Relaxed structures from a DFT study of B on Al's site next to S on N's site in AlN (P63mc)

They can include metastable forms and reference structures, such as a clean host or a free molecule. Learned potentials proposed many of the starting structures, and made any amorphous part.

A periodic cell (Al79BN79S, charge +1), relaxed in HSE06:
160
Lattice="-12.419 0 0 6.2095 -5.3776 9.9362 -1.5524 13.4439 0" pbc="T T T"
Al -12.396 1.731 0.017
Al -9.28 1.777 0.013
Al -6.199 1.806 0.004
Al -3.125 1.831 0.002
Al -7.766 4.485 0.002
Al -1.539 4.457 -0.001
Al -9.326 7.187 -0.001
Al -6.221 7.173 0
Al -10.912 9.909 0.015
Al -4.666 9.855 -0.001
Al -9.32 12.584 0.018
Al -1.553 9.622 0.082
B -12.16 12.7 0.127
Al -3.313 12.669 0.083
N -10.804 -0.859 1.707
N -7.742 -0.885 1.906
N -4.654 -0.896 1.898
N -1.573 -0.879 1.927
N -9.293 1.798 1.9
N -6.198 1.797 1.899
N -3.104 1.799 1.9
N 0.003 1.782 1.902
N -10.867 4.475 1.892
N -7.759 4.487 1.905
N -4.652 4.483 1.89
N -1.55 4.476 1.897
N -9.318 7.178 1.904
N -6.212 7.173 1.904
N -3.101 7.171 1.889
N -0.003 7.166 1.894
N -1.551 9.834 1.927
N -10.877 9.87 1.9
N -7.763 9.868 1.891
N -4.65 9.863 1.893
Al -1.525 11.669 2.412
Al -10.848 0.905 2.453
Al -7.745 0.905 2.494
Al -4.652 0.898 2.491
Al -1.556 0.918 2.513
Al -9.315 3.586 2.476
Al -6.198 3.587 2.479
Al -3.107 3.592 2.493
Al 0.001 3.581 2.482
Al -10.872 6.266 2.473
Al -7.766 6.279 2.483
Al -4.652 6.271 2.471
Al -1.554 6.269 2.486
Al 0.014 8.949 2.507
Al -9.315 8.978 2.472
Al -6.212 8.974 2.47
Al -3.121 8.953 2.511
Al -4.669 11.643 2.513
Al -10.852 11.667 2.454
Al -7.756 11.653 2.495
N 0.02 -1.778 4.323
N -9.322 -1.778 4.353
N -6.205 -1.797 4.393
N -3.102 -1.797 4.399
N -7.755 0.897 4.387
N -4.651 0.892 4.387
N -1.555 0.904 4.396
N 1.552 0.885 4.352
N -9.328 3.574 4.368
N -6.195 3.581 4.376
N -3.111 3.59 4.393
N -0.004 3.583 4.38
N -7.769 6.275 4.407
N -4.645 6.272 4.361
N -1.56 6.275 4.386
N 1.534 6.269 4.366
N -9.314 8.983 4.369
N -6.206 8.98 4.361
N -3.11 8.963 4.4
N 0.004 8.961 4.389
Al -7.765 4.443 4.916
Al -9.353 7.192 4.914
Al -6.179 7.191 4.902
Al -7.76 -0.898 4.963
Al -4.655 -0.897 4.981
Al -1.542 -0.895 4.956
Al 1.554 -0.893 4.966
Al -9.317 1.782 4.957
Al -6.201 1.789 4.97
Al -3.108 1.799 4.981
Al 0.005 1.791 4.964
Al -4.658 4.494 4.981
Al -1.555 4.48 4.972
Al 1.546 4.479 4.961
Al -3.108 7.168 4.982
Al -0.01 7.168 4.97
Al -7.753 9.855 4.979
Al -4.662 9.858 4.989
Al -1.549 9.872 4.95
Al 1.55 9.874 4.958
N -7.769 4.447 6.812
N -9.351 7.184 6.811
N -6.19 7.184 6.782
N -6.189 -3.614 6.895
N -3.114 -3.597 6.891
N 0 -3.573 6.851
N 3.105 -3.577 6.856
N -7.754 -0.91 6.863
N -4.655 -0.902 6.875
N -1.55 -0.898 6.858
N 1.551 -0.896 6.858
N -6.206 1.788 6.867
N -3.111 1.804 6.878
N 0.001 1.793 6.862
N 3.102 1.78 6.857
N -4.672 4.514 6.899
N -1.559 4.483 6.871
N 1.549 4.481 6.864
N -3.123 7.17 6.886
N -0.014 7.173 6.867
Al -7.764 6.275 7.097
Al 3.104 -1.788 7.448
Al -7.76 0.885 7.443
Al -1.556 0.899 7.448
Al 1.547 0.894 7.448
Al -6.214 3.578 7.444
Al 3.098 3.573 7.432
Al 1.537 6.275 7.436
Al -0.003 8.971 7.441
Al 3.096 8.965 7.442
Al -6.202 -1.81 7.457
Al -3.101 -1.797 7.453
Al -0.001 -1.788 7.454
Al -4.655 0.89 7.455
Al -3.117 3.599 7.461
Al -0.007 3.584 7.45
Al -4.693 6.314 7.486
Al -1.567 6.275 7.451
Al -6.194 8.915 7.488
Al -3.095 8.97 7.453
N -1.526 -4.468 9.349
N 1.554 -4.476 9.346
N 4.63 -4.447 9.345
N 3.1 -1.775 9.343
N 1.536 0.894 9.345
N 4.662 0.878 9.346
N -6.196 3.542 9.346
N 3.088 3.553 9.338
N -1.591 6.279 9.348
N 1.511 6.276 9.342
N -4.587 -4.661 9.444
N -6.189 -1.845 9.356
N -3.103 -1.815 9.352
N -0.003 -1.784 9.35
N -4.647 0.874 9.352
N -1.565 0.904 9.351
N -3.142 3.625 9.361
N -0.012 3.59 9.351
S -7.607 6.367 9.355
N -4.782 6.427 9.444
Al -4.65 -0.918 9.935
Al 1.547 -0.891 9.933
Al -6.192 1.75 9.934
Al 3.092 1.753 9.93
Al -1.568 4.49 9.935
Al -0.047 7.176 9.935

A periodic cell (Al79BN79S, charge -1), relaxed in HSE06:
160
Lattice="-12.419 0 0 6.2095 -5.3776 9.9362 -1.5524 13.4439 0" pbc="T T T"
Al -12.385 1.705 0.004
Al -3.12 1.827 0.004
Al -10.84 4.418 0
Al -7.776 4.456 0
Al -6.299 12.561 0.002
Al -9.257 1.585 0.081
Al -1.575 9.64 0.058
Al -3.322 12.643 0.062
Al -9.478 12.696 0.082
B -11.644 12.995 0.283
N -10.769 -0.838 1.769
N -4.645 -0.893 1.905
N -1.583 -0.876 1.921
N -6.193 1.799 1.901
N -3.102 1.802 1.906
N 0.011 1.779 1.907
N -10.869 4.481 1.901
N -7.75 4.497 1.907
N -4.649 4.482 1.889
N -1.548 4.473 1.896
N -9.322 7.178 1.901
N -6.21 7.172 1.891
N -3.104 7.164 1.884
N -0.003 7.162 1.891
N -1.556 9.822 1.918
N -10.876 9.877 1.898
N -7.761 9.862 1.894
N -4.653 9.861 1.886
N -7.695 -0.896 1.987
N -9.278 1.847 1.983
Al -1.497 11.687 2.349
Al -10.823 0.906 2.472
Al -7.75 0.9 2.513
Al -4.652 0.896 2.493
Al -1.547 0.912 2.504
Al -9.309 3.61 2.492
Al -6.201 3.586 2.477
Al -3.103 3.59 2.492
Al 0.006 3.574 2.481
Al -10.876 6.268 2.472
Al -7.765 6.284 2.474
Al -4.656 6.27 2.466
Al -1.554 6.267 2.48
Al -9.321 8.983 2.466
Al -6.212 8.97 2.461
Al -3.118 8.954 2.496
Al 0.015 8.956 2.488
Al -7.734 11.645 2.51
Al -4.662 11.646 2.504
Al -10.838 11.687 2.47
N 0.023 -1.772 4.297
N -6.205 8.971 4.349
N -9.311 -1.786 4.38
N -6.184 -1.805 4.412
N -3.097 -1.8 4.391
N -7.746 0.902 4.413
N -4.647 0.889 4.394
N -1.554 0.903 4.396
N 1.552 0.9 4.382
N -9.327 3.599 4.391
N -6.197 3.581 4.374
N -3.108 3.589 4.39
N -0.008 3.588 4.386
N -7.771 6.277 4.384
N -4.651 6.269 4.351
N -1.562 6.274 4.375
N 1.53 6.274 4.368
N -9.312 8.978 4.364
N -3.108 8.962 4.381
N 0.009 8.958 4.373
Al -1.535 -0.904 4.948
Al -7.76 4.46 4.929
Al -9.347 7.188 4.92
Al -6.189 7.184 4.911
Al -1.543 9.881 4.917
Al -7.747 -0.902 4.961
Al -4.641 -0.905 4.994
Al 1.556 -0.893 4.952
Al -9.312 1.795 4.955
Al -6.196 1.79 4.979
Al -3.104 1.796 4.982
Al 0.003 1.795 4.969
Al -4.658 4.492 4.977
Al -1.558 4.488 4.979
Al 1.542 4.487 4.97
Al -3.114 7.169 4.973
Al -0.018 7.173 4.971
Al -7.75 9.847 4.978
Al -4.662 9.853 4.979
Al 1.554 9.868 4.958
N 0.02 -3.562 6.807
N -7.768 4.446 6.815
N -9.36 7.181 6.809
N -6.205 7.174 6.774
N -6.198 -3.613 6.878
N -3.115 -3.607 6.862
N 3.106 -3.583 6.854
N -7.749 -0.911 6.867
N -4.642 -0.913 6.887
N -1.551 -0.907 6.857
N 1.553 -0.894 6.852
N -6.2 1.783 6.874
N -3.11 1.798 6.878
N -0.008 1.797 6.869
N 3.103 1.784 6.86
N -4.672 4.496 6.875
N -1.569 4.494 6.877
N 1.539 4.484 6.871
N -3.134 7.173 6.855
N -0.031 7.175 6.866
Al -7.774 6.274 7.186
Al 0.004 -1.792 7.447
Al 3.106 -1.791 7.44
Al -7.759 0.883 7.441
Al 1.546 0.896 7.441
Al 3.095 3.578 7.436
Al 1.522 6.281 7.446
Al -3.08 8.978 7.423
Al -0.007 8.974 7.441
Al -6.197 -1.82 7.46
Al -3.094 -1.833 7.49
Al -4.651 0.878 7.464
Al -1.56 0.886 7.452
Al -6.213 3.579 7.453
Al -3.124 3.597 7.466
Al -0.022 3.592 7.459
Al -4.703 6.303 7.496
Al -1.599 6.295 7.489
Al -6.204 8.909 7.501
Al 3.099 8.96 7.45
N 1.569 -4.467 9.344
N 4.612 -4.45 9.348
N -1.425 -4.41 9.265
N 0.015 -1.767 9.345
N 3.101 -1.775 9.34
N 1.531 0.894 9.339
N 4.656 0.868 9.345
N -6.213 3.517 9.348
N 3.06 3.529 9.337
N 1.46 6.277 9.343
N -4.647 -4.606 9.382
N -3.089 -1.866 9.381
N -6.196 -1.848 9.358
N -4.647 0.853 9.358
N -1.57 0.89 9.351
N -3.151 3.607 9.361
N -0.036 3.594 9.354
S -7.664 6.341 9.384
N -4.768 6.337 9.376
N -1.641 6.313 9.376
Al 0.034 -3.555 9.93
Al 1.551 -0.886 9.929
Al 4.675 -0.928 9.931
Al -6.194 1.739 9.931
Al 3.086 1.748 9.925
Al -3.121 1.801 9.933
Al -0.022 1.796 9.926
Al -4.719 4.546 9.935
Al -1.599 4.523 9.934
Al 1.528 4.481 9.927

A periodic cell (Al79BN79S, charge +1), relaxed in DD-r2SCAN (23.6% exact exchange):
160
Lattice="-12.3744 0 0 6.1872 -5.3583 9.9012 -1.5468 13.3956 0" pbc="T T T"
Al -12.353 1.725 0.018
Al -9.245 1.772 0.015
Al -6.177 1.799 0.005
Al -3.114 1.824 0.004
Al -10.82 4.443 0
Al -1.534 4.441 0.001
Al -7.738 4.469 0.003
Al -12.356 7.101 0
Al -6.198 7.146 0.002
Al -9.292 7.16 0.001
Al -7.749 9.831 0
Al -4.649 9.819 0.001
Al -10.872 9.871 0.016
Al -9.284 12.538 0.02
Al -6.234 12.507 0
Al -1.547 9.587 0.084
Al -3.301 12.623 0.084
B -12.113 12.655 0.13
N -10.765 -0.856 1.708
N -7.714 -0.882 1.901
N -4.637 -0.893 1.893
N -1.568 -0.876 1.922
N -9.26 1.791 1.894
N -6.176 1.79 1.894
N -3.092 1.792 1.895
N 0.003 1.775 1.897
N -10.827 4.458 1.887
N -7.731 4.47 1.9
N -4.636 4.466 1.885
N -1.544 4.459 1.892
N -6.189 7.147 1.898
N -3.09 7.144 1.884
N -0.002 7.14 1.888
N -9.285 7.151 1.898
N -10.838 9.834 1.894
N -7.735 9.832 1.886
N -4.634 9.827 1.888
N -1.545 9.797 1.922
Al -10.809 0.902 2.447
Al -10.812 11.623 2.448
Al -1.521 11.626 2.407
Al -7.717 0.901 2.487
Al -4.635 0.894 2.484
Al -1.55 0.914 2.506
Al -9.281 3.572 2.469
Al -6.176 3.574 2.471
Al -3.095 3.578 2.486
Al 0.001 3.568 2.475
Al -10.833 6.243 2.466
Al -4.635 6.248 2.465
Al -1.549 6.246 2.479
Al -7.738 6.256 2.476
Al -9.281 8.945 2.465
Al -6.19 8.941 2.462
Al -3.109 8.92 2.504
Al 0.014 8.916 2.5
Al -7.728 11.61 2.488
Al -4.652 11.601 2.505
N -9.288 -1.773 4.34
N 0.02 -1.773 4.311
N 1.547 0.881 4.339
N -4.628 6.249 4.348
N -6.184 8.947 4.347
N -6.182 -1.791 4.379
N -3.091 -1.791 4.385
N -7.727 0.894 4.373
N -4.634 0.888 4.374
N -1.549 0.9 4.381
N -9.294 3.561 4.354
N -6.173 3.567 4.361
N -3.1 3.577 4.379
N -0.004 3.569 4.366
N 1.529 6.246 4.352
N -7.74 6.252 4.393
N -1.554 6.251 4.371
N -3.099 8.93 4.385
N 0.004 8.928 4.375
N -9.281 8.95 4.355
Al -7.732 -0.895 4.948
Al -1.536 -0.892 4.94
Al -9.283 1.775 4.941
Al 0.005 1.784 4.948
Al -7.737 4.426 4.9
Al 1.541 4.462 4.945
Al -9.319 7.165 4.898
Al -6.157 7.164 4.887
Al -1.543 9.835 4.935
Al 1.545 9.837 4.942
Al -4.638 -0.894 4.965
Al 1.549 -0.89 4.95
Al -6.179 1.782 4.954
Al -3.096 1.791 4.965
Al -4.641 4.477 4.965
Al -1.549 4.464 4.956
Al -3.097 7.141 4.965
Al -0.01 7.142 4.954
Al -7.725 9.819 4.962
Al -4.645 9.822 4.972
N 0.001 -3.561 6.829
N 3.094 -3.565 6.833
N -7.726 -0.907 6.841
N -1.544 -0.895 6.836
N 1.545 -0.894 6.835
N -6.184 1.781 6.844
N 0.001 1.786 6.839
N 3.091 1.773 6.835
N -7.741 4.431 6.789
N -1.553 4.467 6.848
N 1.544 4.465 6.841
N -0.013 7.146 6.844
N -9.317 7.157 6.788
N -6.167 7.157 6.76
N -6.167 -3.601 6.872
N -3.102 -3.584 6.868
N -4.638 -0.9 6.852
N -3.099 1.796 6.855
N -4.655 4.497 6.875
N -3.111 7.144 6.863
Al -7.737 6.252 7.072
Al -6.179 -1.804 7.432
Al -3.09 -1.791 7.428
Al 0 -1.782 7.429
Al 3.093 -1.783 7.423
Al -7.732 0.881 7.419
Al -4.638 0.886 7.43
Al -1.55 0.895 7.424
Al 1.541 0.89 7.424
Al -6.192 3.564 7.42
Al -3.105 3.585 7.436
Al -0.007 3.571 7.426
Al 3.087 3.56 7.407
Al -1.561 6.252 7.426
Al 1.532 6.252 7.412
Al -3.084 8.937 7.428
Al -0.002 8.937 7.417
Al 3.085 8.933 7.418
Al -4.675 6.291 7.46
Al -6.171 8.883 7.461
N -1.521 -4.452 9.317
N 1.548 -4.46 9.315
N 4.613 -4.432 9.314
N -6.167 -1.838 9.325
N -3.091 -1.809 9.321
N -0.002 -1.779 9.319
N 3.089 -1.77 9.312
N -4.63 0.871 9.321
N -1.559 0.901 9.319
N 1.531 0.889 9.314
N 4.646 0.874 9.315
N -6.175 3.529 9.315
N 3.077 3.539 9.307
N -3.13 3.611 9.329
N -0.012 3.576 9.32
S -7.585 6.34 9.321
N -1.585 6.256 9.317
N 1.505 6.253 9.311
N -4.57 -4.64 9.411
N -4.761 6.401 9.411
Al 1.541 -0.889 9.9
Al 3.08 1.745 9.896

A periodic cell (Al79BN79S, charge -1), relaxed in DD-r2SCAN (23.6% exact exchange):
160
Lattice="-12.3744 0 0 6.1872 -5.3583 9.9012 -1.5468 13.3956 0" pbc="T T T"
Al -12.342 1.701 0.007
Al -3.109 1.822 0.007
Al -10.801 4.402 0.003
Al -7.748 4.44 0.004
Al -9.296 7.152 0
Al -10.888 9.886 0.001
Al -7.78 9.865 0.001
Al -6.276 12.516 0.006
Al -9.224 1.579 0.082
Al -1.568 9.604 0.062
Al -3.31 12.6 0.066
Al -9.444 12.65 0.084
B -11.593 12.953 0.285
N -10.733 -0.837 1.776
N -4.629 -0.89 1.901
N -1.578 -0.873 1.917
N -6.171 1.793 1.897
N -3.091 1.796 1.902
N 0.01 1.773 1.904
N -10.83 4.464 1.897
N -7.722 4.48 1.903
N -4.633 4.466 1.885
N -1.543 4.458 1.892
N -6.187 7.147 1.887
N -3.093 7.138 1.881
N -0.003 7.137 1.887
N -9.288 7.151 1.897
N -10.837 9.841 1.894
N -7.733 9.827 1.89
N -4.637 9.826 1.883
N -1.55 9.787 1.915
N -7.668 -0.892 1.984
N -9.245 1.839 1.979
Al -1.493 11.644 2.348
Al -10.785 0.903 2.468
Al -7.722 0.898 2.509
Al -4.635 0.893 2.488
Al -1.542 0.909 2.499
Al -9.276 3.596 2.486
Al -6.178 3.573 2.471
Al -3.092 3.577 2.486
Al 0.005 3.562 2.476
Al -10.836 6.245 2.467
Al -4.639 6.247 2.461
Al -1.548 6.245 2.474
Al -7.737 6.261 2.469
Al -6.19 8.938 2.455
Al -3.107 8.922 2.49
Al 0.015 8.923 2.483
Al -9.287 8.95 2.46
Al -10.799 11.644 2.465
Al -7.707 11.604 2.503
Al -4.645 11.604 2.498
N 0.022 -1.766 4.288
N -4.634 6.246 4.338
N -6.183 8.939 4.336
N -9.277 -1.78 4.368
N -6.162 -1.798 4.399
N -3.086 -1.793 4.378
N -7.718 0.899 4.401
N -4.631 0.886 4.382
N -1.548 0.9 4.384
N 1.546 0.897 4.371
N -9.293 3.586 4.378
N -6.175 3.568 4.361
N -3.097 3.576 4.378
N -0.008 3.575 4.374
N -7.743 6.255 4.372
N -1.556 6.252 4.362
N 1.524 6.251 4.355
N -9.279 8.946 4.351
N -3.097 8.93 4.368
N 0.009 8.926 4.361
Al -7.719 -0.899 4.947
Al -1.53 -0.901 4.934
Al 1.551 -0.889 4.938
Al -9.279 1.789 4.941
Al -7.733 4.443 4.913
Al -9.314 7.162 4.905
Al -6.167 7.159 4.896
Al -1.537 9.845 4.905
Al 1.548 9.833 4.944
Al -4.624 -0.901 4.979
Al -6.174 1.784 4.964
Al -3.093 1.79 4.967
Al 0.002 1.788 4.955
Al -4.642 4.476 4.962
Al -1.553 4.472 4.964
Al 1.537 4.471 4.955
Al -3.102 7.143 4.958
Al -0.018 7.147 4.956
Al -7.723 9.812 4.963
Al -4.645 9.818 4.964
N -3.103 -3.593 6.84
N 3.095 -3.569 6.833
N 0.02 -3.549 6.787
N -7.721 -0.908 6.846
N -1.546 -0.904 6.836
N 1.547 -0.89 6.831
N -0.008 1.791 6.849
N 3.092 1.778 6.839
N -7.74 4.43 6.792
N -6.182 7.148 6.752
N -3.122 7.148 6.833
N -0.031 7.149 6.845
N -9.327 7.155 6.786
N -6.177 -3.599 6.855
N -4.626 -0.91 6.865
N -6.178 1.776 6.852
N -3.098 1.791 6.857
N -4.655 4.479 6.853
N -1.564 4.478 6.856
N 1.534 4.468 6.85
Al -7.746 6.251 7.159
Al -6.176 -1.813 7.437
Al 0.004 -1.785 7.424
Al 3.095 -1.785 7.417
Al -7.731 0.88 7.418
Al -4.634 0.875 7.44
Al -1.554 0.883 7.429
Al 1.54 0.893 7.418
Al -6.191 3.566 7.429
Al -3.113 3.584 7.443
Al -0.021 3.58 7.435
Al 3.084 3.565 7.414
Al 1.517 6.259 7.423
Al -3.068 8.946 7.4
Al -0.007 8.942 7.418
Al 3.088 8.929 7.426
Al -3.084 -1.826 7.466
Al -4.685 6.28 7.47
Al -1.593 6.273 7.465
Al -6.181 8.878 7.474
N -1.419 -4.393 9.236
N -4.632 -4.582 9.348
N 1.564 -4.45 9.315
N 4.595 -4.434 9.317
N -3.078 -1.857 9.35
N -6.175 -1.839 9.328
N 0.015 -1.761 9.315
N 3.09 -1.768 9.31
N -4.63 0.85 9.328
N -1.564 0.887 9.322
N 1.525 0.891 9.31
N 4.64 0.866 9.315
N -6.19 3.504 9.318
N 3.051 3.516 9.308
N -3.138 3.592 9.33
N -0.035 3.582 9.324
S -7.645 6.313 9.348
N -4.745 6.309 9.341
N -1.634 6.29 9.345
N 1.455 6.256 9.314
Al 0.034 -3.543 9.898
Al 1.546 -0.883 9.897
Al 4.658 -0.924 9.899
Al -6.171 1.732 9.899
Al 3.075 1.741 9.893
Al -0.021 1.789 9.894
Al 1.523 4.466 9.895

A periodic cell (Al79BN79S, charge +1), relaxed in r2SCAN:
160
Lattice="-12.4284 0 0 6.2142 -5.3816 9.9578 -1.5535 13.4541 0" pbc="T T T"
Al -12.407 1.734 0.02
Al -9.286 1.78 0.016
Al -6.204 1.807 0.006
Al -3.128 1.832 0.005
Al -10.867 4.463 0.001
Al -7.772 4.488 0.004
Al -4.666 4.489 0
Al -1.541 4.46 0.002
Al -12.41 7.132 0.001
Al -9.333 7.191 0.002
Al -6.225 7.177 0.002
Al -10.919 9.914 0.018
Al -7.783 9.874 0.001
Al -4.669 9.861 0.002
Al -9.325 12.593 0.021
Al -6.261 12.562 0.002
Al -1.554 9.629 0.085
B -12.166 12.711 0.131
Al -3.315 12.678 0.085
N -10.811 -0.86 1.716
N -7.748 -0.886 1.911
N -4.657 -0.897 1.903
N -1.575 -0.88 1.932
N -9.3 1.8 1.905
N -6.203 1.798 1.904
N -3.106 1.8 1.905
N 0.003 1.783 1.907
N -10.875 4.477 1.897
N -7.765 4.49 1.909
N -4.656 4.486 1.895
N -1.551 4.479 1.902
N -9.325 7.182 1.908
N -6.216 7.178 1.908
N -3.104 7.175 1.895
N -0.002 7.171 1.899
N -1.552 9.84 1.932
N -10.885 9.876 1.905
N -7.769 9.875 1.896
N -4.654 9.869 1.898
Al -1.527 11.677 2.421
Al -10.856 0.906 2.462
Al -7.751 0.905 2.502
Al -4.656 0.898 2.499
Al -1.557 0.918 2.521
Al -9.321 3.588 2.484
Al -6.203 3.59 2.487
Al -3.109 3.594 2.501
Al 0.001 3.584 2.491
Al -10.88 6.27 2.481
Al -7.771 6.283 2.49
Al -4.656 6.275 2.48
Al -1.555 6.273 2.494
Al -9.321 8.983 2.481
Al -6.217 8.98 2.478
Al -3.123 8.959 2.519
Al 0.014 8.955 2.514
Al -10.858 11.674 2.463
Al -7.761 11.661 2.503
Al -4.673 11.651 2.52
N 0.02 -1.781 4.334
N -9.329 -1.781 4.364
N -6.209 -1.799 4.403
N -3.104 -1.799 4.409
N -7.76 0.898 4.397
N -4.655 0.893 4.398
N -1.556 0.904 4.405
N 1.554 0.885 4.363
N -9.334 3.577 4.378
N -6.2 3.583 4.385
N -3.113 3.592 4.403
N -0.004 3.585 4.39
N -7.774 6.279 4.415
N -4.648 6.276 4.372
N -1.56 6.279 4.395
N 1.536 6.273 4.376
N -9.321 8.989 4.38
N -6.211 8.986 4.371
N -3.112 8.969 4.409
N 0.004 8.967 4.399
Al -7.77 4.447 4.93
Al -9.359 7.196 4.928
Al -6.185 7.195 4.917
Al -7.765 -0.899 4.977
Al -4.658 -0.898 4.994
Al -1.543 -0.896 4.969
Al 1.555 -0.894 4.978
Al -9.323 1.783 4.97
Al -6.206 1.79 4.983
Al -3.11 1.799 4.994
Al 0.005 1.792 4.977
Al -4.661 4.497 4.994
Al -1.556 4.483 4.985
Al 1.548 4.481 4.974
Al -3.11 7.172 4.994
Al -0.01 7.173 4.983
Al -7.759 9.862 4.991
Al -4.666 9.865 5.001
Al -1.55 9.878 4.964
Al 1.552 9.88 4.971
N -7.774 4.45 6.827
N -9.357 7.189 6.827
N -6.194 7.188 6.799
N -6.194 -3.617 6.91
N -3.116 -3.6 6.906
N 0.001 -3.577 6.867
N 3.107 -3.581 6.871
N -7.76 -0.911 6.879
N -4.658 -0.904 6.89
N -1.551 -0.899 6.874
N 1.552 -0.898 6.873
N -6.211 1.789 6.882
N -3.113 1.804 6.893
N 0.001 1.794 6.877
N 3.105 1.781 6.873
N -4.675 4.516 6.913
N -1.56 4.486 6.886
N 1.551 4.484 6.88
N -3.124 7.175 6.901
N -0.013 7.177 6.882
Al -7.771 6.279 7.12
Al -6.206 -1.811 7.476
Al -3.103 -1.799 7.471
Al 0 -1.79 7.471
Al 3.106 -1.79 7.466
Al -7.765 0.885 7.462
Al -4.658 0.89 7.473
Al -1.556 0.899 7.467
Al 1.548 0.894 7.466
Al -6.219 3.58 7.463
Al -3.119 3.601 7.48
Al -0.007 3.587 7.469
Al 3.1 3.575 7.451
Al -4.695 6.318 7.503
Al -1.567 6.28 7.47
Al 1.539 6.279 7.455
Al -6.198 8.923 7.504
Al -3.097 8.976 7.472
Al -0.003 8.976 7.46
Al 3.098 8.972 7.461
N -1.527 -4.471 9.37
N 1.555 -4.48 9.367
N 4.633 -4.451 9.366
N -6.194 -1.845 9.377
N -3.105 -1.816 9.373
N -0.002 -1.786 9.37
N 3.102 -1.778 9.364
N -4.65 0.875 9.373
N -1.566 0.904 9.371
N 1.537 0.893 9.366
N 4.666 0.877 9.367
N -6.201 3.544 9.368
N -3.144 3.626 9.381
N -0.012 3.592 9.372
N 3.09 3.554 9.359
N -1.591 6.283 9.369
N 1.511 6.28 9.363
S -7.62 6.366 9.376
N -4.59 -4.661 9.464
N -4.782 6.429 9.464
Al 3.094 1.753 9.954

A periodic cell (Al79BN79S, charge -1), relaxed in r2SCAN:
160
Lattice="-12.4284 0 0 6.2142 -5.3816 9.9578 -1.5535 13.4541 0" pbc="T T T"
Al -12.396 1.709 0.007
Al -3.123 1.829 0.008
Al -10.848 4.422 0.004
Al -7.782 4.46 0.004
Al -12.413 7.122 0
Al -9.337 7.183 0.001
Al -10.935 9.929 0.001
Al -7.814 9.908 0.002
Al -6.303 12.57 0.006
Al -9.265 1.588 0.083
Al -1.575 9.646 0.063
Al -9.484 12.705 0.085
Al -3.324 12.654 0.067
B -11.645 13.009 0.286
N -10.778 -0.839 1.784
N -4.65 -0.893 1.911
N -1.585 -0.876 1.927
N -6.198 1.801 1.906
N -3.105 1.804 1.912
N 0.011 1.781 1.913
N -10.877 4.484 1.907
N -7.756 4.5 1.912
N -4.653 4.486 1.895
N -1.549 4.477 1.902
N -9.328 7.183 1.906
N -6.214 7.178 1.897
N -3.107 7.169 1.891
N -0.003 7.167 1.897
N -1.557 9.829 1.925
N -10.884 9.884 1.903
N -7.767 9.87 1.9
N -4.657 9.869 1.893
N -7.702 -0.895 1.993
N -9.285 1.847 1.989
Al -1.5 11.695 2.362
Al -10.832 0.907 2.484
Al -7.755 0.902 2.524
Al -4.656 0.897 2.502
Al -1.548 0.913 2.513
Al -9.316 3.612 2.501
Al -6.206 3.589 2.486
Al -3.105 3.593 2.5
Al 0.006 3.577 2.49
Al -10.883 6.273 2.482
Al -7.77 6.288 2.483
Al -4.659 6.275 2.476
Al -1.555 6.272 2.489
Al -9.327 8.989 2.475
Al -6.217 8.977 2.471
Al -3.12 8.961 2.505
Al 0.015 8.963 2.497
Al -10.846 11.695 2.481
Al -7.741 11.655 2.518
Al -4.666 11.655 2.513
N 0.022 -1.774 4.312
N -9.318 -1.788 4.392
N -6.189 -1.806 4.422
N -3.1 -1.801 4.402
N -7.752 0.903 4.424
N -4.651 0.891 4.406
N -1.555 0.904 4.407
N 1.553 0.901 4.395
N -9.333 3.602 4.402
N -6.202 3.584 4.385
N -3.11 3.592 4.401
N -0.007 3.591 4.397
N -7.776 6.282 4.395
N -4.654 6.274 4.363
N -1.563 6.279 4.386
N 1.532 6.278 4.38
N -9.32 8.984 4.375
N -6.21 8.978 4.361
N -3.111 8.969 4.392
N 0.009 8.965 4.385
Al -7.766 4.464 4.943
Al -9.353 7.193 4.935
Al -6.194 7.19 4.927
Al -1.544 9.888 4.934
Al -7.753 -0.903 4.977
Al -4.645 -0.905 5.008
Al -1.537 -0.904 4.963
Al 1.557 -0.893 4.967
Al -9.319 1.797 4.971
Al -6.201 1.792 4.994
Al -3.107 1.798 4.996
Al 0.002 1.796 4.985
Al -4.662 4.495 4.99
Al -1.559 4.491 4.993
Al 1.544 4.49 4.985
Al -3.116 7.174 4.987
Al -0.018 7.178 4.985
Al -7.757 9.856 4.991
Al -4.666 9.861 4.993
Al 1.555 9.875 4.974
N 0.02 -3.565 6.825
N -7.773 4.449 6.832
N -9.367 7.187 6.825
N -6.209 7.179 6.792
N -6.204 -3.614 6.892
N -3.117 -3.609 6.879
N 3.108 -3.585 6.872
N -7.755 -0.911 6.884
N -4.647 -0.913 6.903
N -1.553 -0.908 6.874
N 1.554 -0.894 6.869
N -6.205 1.784 6.89
N -3.112 1.799 6.895
N -0.008 1.798 6.887
N 3.106 1.786 6.878
N -4.675 4.498 6.89
N -1.57 4.497 6.893
N 1.541 4.488 6.888
N -3.135 7.179 6.872
N -0.03 7.18 6.883
Al -7.78 6.278 7.207
Al -3.082 8.985 7.444
Al -6.203 -1.82 7.48
Al -3.097 -1.834 7.509
Al 0.004 -1.793 7.467
Al 3.108 -1.793 7.461
Al -7.765 0.884 7.462
Al -4.655 0.879 7.483
Al -1.561 0.887 7.472
Al 1.547 0.896 7.461
Al -6.218 3.582 7.472
Al -3.126 3.6 7.486
Al -0.021 3.595 7.479
Al 3.097 3.581 7.458
Al -4.705 6.306 7.513
Al -1.599 6.3 7.508
Al 1.524 6.286 7.466
Al -6.209 8.918 7.517
Al -0.007 8.981 7.461
Al 3.102 8.968 7.47
N -1.427 -4.413 9.288
N -4.652 -4.602 9.4
N 1.57 -4.47 9.367
N 4.615 -4.453 9.37
N -3.091 -1.866 9.402
N -6.201 -1.847 9.38
N 0.015 -1.768 9.367
N 3.103 -1.776 9.363
N -4.651 0.854 9.38
N -1.571 0.891 9.374
N 1.532 0.895 9.362
N 4.66 0.869 9.368
N -6.218 3.519 9.37
N 3.063 3.531 9.36
N -3.151 3.608 9.382
N -0.035 3.597 9.376
S -7.677 6.341 9.403
N -4.765 6.337 9.393
N -1.641 6.317 9.398
N 1.462 6.282 9.366
Al 0.033 -3.558 9.954
Al 1.552 -0.887 9.955
Al 4.678 -0.928 9.957
Al 3.089 1.749 9.951
Al -0.021 1.797 9.952
Al 1.53 4.485 9.953
